Simulation summary

1. first transition state in the aqueous cleavage of the Hf-O bond of Hf(OH)3-OHf(OH)3 (a cluster model of HfO2) by acetic acid, 3 further explicit waters, etchant at 1 mol/L, a path on which the metal first binds the new group; at this point: Hf-O forms: B3LYP-D4/C-PCM modulus of the imaginary frequency ω_i 90 cm^-1
2. transition state for the oxidative addition reaction Pt(CH₂CHCH₂)₂ + CH₃CH₂I → Pt(CH₂CHCH₂)₂(C₂H₅)I in the gas phase, singlet path: ωB97X-D3(BJ) modulus of the imaginary frequency ω‡ 251 cm^-1, q_Hirshfeld (first reactant fragment) -0.06 e
3. first transition state for Al–N bond cleavage in Al(OH)₂(H₂O)-NHAl(OH)₂(H₂O) (AlN cluster model) by H₃PO₄ in water, 3 further explicit waters, etchant at 1 mol/L, a path on which the metal first binds the new group; at this point: Al-O forms: B3LYP-D4/C-PCM modulus of the imaginary frequency ω_i 97 cm^-1
4. the first transition state in the aqueous cleavage of the Sn-O bond of Sn(CH3)(OH)2-OSn(OH)2CH3 (a cluster model of a tin-oxo resist) by H2PO4⁻, 3 further explicit waters, etchant at 1 mol/L, a path on which the metal first binds the new group; at this point: Sn-O forms: B3LYP-D4/C-PCM modulus of the imaginary frequency ω_i 36 cm^-1
5. transition state for the oxidative addition reaction RhCl(CO) + PH₃ → RhH(PH₂)Cl(CO) in the gas phase, singlet path: ωB97X-D3(BJ) modulus of the imaginary frequency ω‡ 653 cm^-1, q_Hirshfeld (first reactant fragment) -0.12 e
6. aqueous-phase TS1 for cleavage of the Ga-O bond of the Ga₂O₃ cluster model Ga(OH)F(H₂O)-OGa(OH)₂(H₂O) by H₂O₂, with the O-O bond of H₂O₂ conserved, 3 further explicit waters, etchant at 1 mol/L, a path on which the metal first binds the new group; at this point: Ga-O forms: B3LYP-D4/C-PCM modulus of the imaginary frequency ω_i 73 cm^-1, incipient Ga–O bond length 2.653 Å
7. the transition state of the gas-phase oxidative addition Ir(CH2CHCH2)(CO)2 + H2O → IrH(CH2CHCH2)(OH)(CO)2, singlet path: ωB97X-D3(BJ) modulus of the imaginary frequency ω‡ 1280 cm^-1, q_Hirshfeld (first reactant fragment) 0.11 e
8. transition state for gas-phase ligand exchange between Mo(CH₂CHCH₂)₄ and Si₂H₆ to give MoH(CH₂CHCH₂)₃ and CH₂CHCH₂SiH₂SiH₃, singlet path: ωB97X-D3(BJ) modulus of the imaginary frequency ω‡ 51 cm^-1, length of the additional Mo-Si bond between the two reactants 2.76 Å, Mo-Si MBO (additional reactant–reactant bond) 0.40, q_Hirshfeld (first reactant fragment) 0.19 e
9. second transition state in the aqueous cleavage of the Hf-O bond of Hf(OH)3-OAl(OH)2(H2O) (a cluster model of doped or mixed HfO2) by HF2⁻, 3 further explicit waters, etchant at 1 mol/L, a path on which the metal first binds the new group; at this point: Hf-F forms: B3LYP-D4/C-PCM modulus of the imaginary frequency ω_i 119 cm^-1
10. transition state of the gas-phase ligand exchange Si(CH3)3(N(CH3)2) + SiCl(CH3)3 → SiCl(CH3)2(N(CH3)2) + Si(CH3)4, singlet path, step 2 of 2: ωB97X-D3(BJ) modulus of the imaginary frequency ω‡ 156 cm^-1, length of the additional H-Cl bond between the two reactants 2.03 Å, H-Cl MBO (additional reactant–reactant bond) 0.17, q_Hirshfeld (first reactant fragment) 0.30 e
11. the transition state of the gas-phase ligand exchange Ru(EtCp)(dmpd) + AlCl3 → Ru(dmpd)Cl + Al(EtCp)Cl2, singlet path, step 1 of 2; dmpd: 2,4-dimethylpentadienyl: ωB97X-D3(BJ) modulus of the imaginary frequency ω‡ 78 cm^-1, q_Hirshfeld (first reactant fragment) 0.36 e
12. transition state of the gas-phase abstraction Rh(EtCp)(chd) + CH3 → Rh(cyclo[C(CH2CH2)CHCHCHCH])(chd) + CH4, doublet path; chd: 1,3-cyclohexadiene: ωB97X-D3(BJ) modulus of the imaginary frequency ω‡ 1851 cm^-1, q_Hirshfeld (first reactant fragment) 0.03 e, total spin population on the atoms of the first reactant 0.51
13. transition state for gas-phase ligand exchange between RuOF₄ and Al(CH₃)₂Cl to give RuOClF₃ and Al(CH₃)₂F, singlet path, step 1 of 2: ωB97X-D3(BJ) modulus of the imaginary frequency ω‡ 38 cm^-1, q_Hirshfeld (first reactant fragment) 0.27 e
14. the transition state of the gas-phase protolysis In(CH3)3 + HN(CH3)2 → In(N(CH3)2)(CH3)2 + CH4, singlet path: ωB97X-D3(BJ) modulus of the imaginary frequency ω‡ 1555 cm^-1, length of the additional In-H bond between the two reactants 2.07 Å, In-H MBO (additional reactant–reactant bond) 0.12, q_Hirshfeld (first reactant fragment) 0.04 e
15. transition state for gas-phase ligand exchange between HfI₄ and SiCl₄ to give HfClI₃ and SiCl₃I, singlet path: ωB97X-D3(BJ) modulus of the imaginary frequency ω‡ 63 cm^-1, q_Hirshfeld (first reactant fragment) 0.08 e
16. transition state of the gas-phase protolysis MoO2Br2 + CH3C(O)OH → MoO2(CH3C(O)O)Br + HBr, singlet path: ωB97X-D3(BJ) modulus of the imaginary frequency ω‡ 47 cm^-1, q_Hirshfeld (first reactant fragment) 0.05 e
17. second transition state in the aqueous cleavage of the Hf-O bond of Hf(OH)3-OZr(OH)3 (a cluster model of doped or mixed HfO2) by H3PO4, 3 further explicit waters, etchant at 1 mol/L, a path on which the metal first binds the new group; at this point: H transfer: B3LYP-D4/C-PCM (remark: a structure keeps a stray imaginary mode) modulus of the imaginary frequency ω_i 719 cm^-1
18. transition state of the gas-phase ligand exchange Ir(hfac)(CO)2 + BH3 → IrH(CO)2 + BH2OC(CF3)(CHC(CF3)(O)), singlet path, step 2 of 2; hfac: hexafluoroacetylacetonate: ωB97X-D3(BJ) modulus of the imaginary frequency ω‡ 266 cm^-1, length of the additional Ir-B bond between the two reactants 2.33 Å, Ir-B MBO (additional reactant–reactant bond) 0.56, q_Hirshfeld (first reactant fragment) 0.14 e
19. transition state for gas-phase ligand exchange between WOCl₄ and In(CH₃)₃ to give WO(CH₃)Cl₃ and In(CH₃)₂Cl, singlet path, step 1 of 2: ωB97X-D3(BJ) modulus of the imaginary frequency ω‡ 74 cm^-1, q_Hirshfeld (first reactant fragment) 0.04 e
20. transition state in the aqueous cleavage of the Hf-O bond of Hf(OH)3-OAl(OH)2(H2O) (a cluster model of doped or mixed HfO2) by water, 3 further explicit waters, in pure water, hydrolysis; at this point: Hf-O breaks: B3LYP-D4/C-PCM modulus of the imaginary frequency ω_i 88 cm^-1
21. GeCl₃F + HF → GeCl₂F₂ + HCl protolysis transition state in the gas phase, singlet path: ωB97X-D3(BJ) modulus of the imaginary frequency ω‡ 439 cm^-1, q_Hirshfeld (first reactant fragment) -0.05 e
22. first transition state for Ga–O bond cleavage in Ga(OH)₂(H₂O)-OGa(OH)₂(H₂O) (Ga₂O₃ cluster model) by HF in water, 3 further explicit waters, etchant at 1 mol/L, a path on which the metal first binds the new group; at this point: Ga-F forms: B3LYP-D4/C-PCM modulus of the imaginary frequency ω_i 91 cm^-1, entering group–reaction centre–leaving group angle 80 deg
23. TS for the abstraction ScBr₃ + GeH₃ → ScBr₂ + GeH₃Br in the gas phase, doublet path: ωB97X-D3(BJ) modulus of the imaginary frequency ω‡ 91 cm^-1, q_Hirshfeld (first reactant fragment) -0.31 e, total spin population on the atoms of the first reactant 0.96
24. the transition state of the gas-phase protolysis Pt(CH3)3Cp + PH3 → Pt(CH3)2(PH2)Cp + CH4, singlet path: ωB97X-D3(BJ) modulus of the imaginary frequency ω‡ 1014 cm^-1, length of the additional Pt-H bond between the two reactants 1.67 Å, Pt-H MBO (additional reactant–reactant bond) 0.31, q_Hirshfeld (first reactant fragment) 0.08 e
25. transition state of the gas-phase oxidative addition Rh(EtCp) + H2O → RhH(EtCp)(OH), triplet path: ωB97X-D3(BJ) modulus of the imaginary frequency ω‡ 1093 cm^-1, q_Hirshfeld (first reactant fragment) 0.15 e, total spin population on the atoms of the first reactant 1.76
26. SiH₂FN(CH₃)₂ + HF → SiHF₂N(CH₃)₂ + H₂ protolysis transition state in the gas phase, singlet path: ωB97X-D3(BJ) modulus of the imaginary frequency ω‡ 958 cm^-1, length of the additional Si-H bond between the two reactants 1.79 Å, Si-H MBO (additional reactant–reactant bond) 0.19, q_Hirshfeld (first reactant fragment) 0.08 e
27. the transition state of the gas-phase protolysis MoH2(O)Cl2 + H2 → MoH3(O)Cl + HCl, singlet path: ωB97X-V modulus of the imaginary frequency ω‡ 718 cm^-1, length of the additional Mo-H bond between the two reactants 1.96 Å, Mo-H MBO (additional reactant–reactant bond) 0.24, q_Hirshfeld (first reactant fragment) -0.07 e
28. transition state of the gas-phase ligand exchange MoHCp(CO)3 + Al(CH3)3 → Mo(CH3)Cp(CO)3 + AlH(CH3)2, singlet path: ωB97X-D3(BJ) modulus of the imaginary frequency ω‡ 317 cm^-1, length of the additional Mo-Al bond between the two reactants 3.03 Å, Mo-Al MBO (additional reactant–reactant bond) 0.18, q_Hirshfeld (first reactant fragment) 0.30 e
29. transition state of the gas-phase abstraction Rh(EtCp)(CO)2 + NH2 → Rh(cyclo[C(CHCH3)CHCHCHCH])(CO)2 + NH3, doublet path: ωB97X-D3(BJ) modulus of the imaginary frequency ω‡ 1655 cm^-1, q_Hirshfeld (first reactant fragment) 0.10 e, total spin population on the atoms of the first reactant 0.42
30. transition state of the gas-phase protolysis Ir(acac)3 + HI → Ir(acac)2I + Hacac, singlet path; Hacac: acetylacetone (enol), acac: acetylacetonate: ωB97X-D3(BJ) modulus of the imaginary frequency ω‡ 124 cm^-1, q_Hirshfeld (first reactant fragment) 0.36 e
31. first-order saddle point of the gas-phase OAT reaction RhCl(PF₃)₂ + N₂O -> RhOCl(PF₃)₂ + N₂, singlet path: ωB97X-D3(BJ) (remark: spin-contaminated) modulus of the imaginary frequency ω‡ 1100 cm^-1, length of the additional Rh-N bond between the two reactants 3.01 Å, Rh-N MBO (additional reactant–reactant bond) 0.15, q_Hirshfeld (first reactant fragment) 0.10 e, first-reactant net spin population, absolute value 0.46
32. SiCl₂(OCH₃)₂ + CH₃OH → SiCl(OCH₃)₃ + HCl protolysis transition state in the gas phase, singlet path: ωB97X-D3(BJ) modulus of the imaginary frequency ω‡ 48 cm^-1, q_Hirshfeld (first reactant fragment) -0.27 e